HSE06 predicts that CeSrLiCl₆ (P3̄1c) has a theoretical least direct gap of 4.83 eV.

HSE06 gives CuRuO(AsO<sub>4</sub>) (P-1) a theoretical least direct gap of 1.54 eV.

HSE06 predicts that TlCuAsCl<sub>6</sub> (C2) has a theoretical least direct gap of 2.08 eV and a theoretical band gap with spin-orbit coupling of 1.97 eV.

HSE06 gives K<sub>3</sub>CoBr<sub>5</sub> (I4/mcm) a theoretical least direct gap of 3.85 eV.

HSE06 gives Mn<sub>3</sub>Cr<sub>3</sub>Sb<sub>2</sub>O<sub>16</sub> (Cm) a theoretical least direct gap of 1.18 eV and a theoretical band gap with spin-orbit coupling of 0.95 eV.

HSE06 predicts that Li3AuS2 (Ibam) has a theoretical least direct gap of 2.81 eV, a theoretical band gap with spin-orbit coupling of 2.61 eV and a theoretical least direct gap with spin-orbit coupling of 2.61 eV.

HSE06 predicts that Be<sub>2</sub>ZnH<sub>6</sub> (Ibam) has a theoretical least direct gap of 6.08 eV and a theoretical band gap with spin-orbit coupling of 6.00 eV.

HSE06 predicts that C<sub>15</sub>H<sub>12</sub>N<sub>4</sub>O<sub>2</sub> (P-1) has a theoretical least direct gap of 2.86 eV and a theoretical band gap with spin-orbit coupling of 2.80 eV.